DFT results

crystal & case & method & remark & segregation energy from the film's middle (negative if favorable) [eV per Ge] \\
\hline
unsupported 6-cation-layer (100) slab cleaved from ferroelectric o-Hf$_{0.5}$Zr$_{0.5}$O$_{2}$ (Pca21) & polar axis c, Hf and Zr in alternate planes, 1×2 cell, bare, doped with 1 Ge for Hf per 51 Å² cell, dopants in the outermost cation layer at the face with the lower vacuum level before doping & r2SCAN on r2SCAN+rVV10 geometries & the same calculation in r2SCAN+rVV10 missed its lab check; the doped film is only metastable; includes the doped film's leaving its phase with the dopants in the middle & -0.553 \\
a free-standing (001) film of 6 cation layers cut from polar orthorhombic (Pca21) ZrO2 & polar axis c, 1×2 cell, with 2 × (OH⁻ added on the positive face and H⁺ added on the negative face), doped with 1 Ge for Zr per 53 Å² cell, dopants in the outermost cation layer at the polarization's negative face & one-shot HSE06 on r2SCAN+rVV10 orbitals and geometries & the same calculation in r2SCAN+rVV10 missed its lab check & -1.536 \\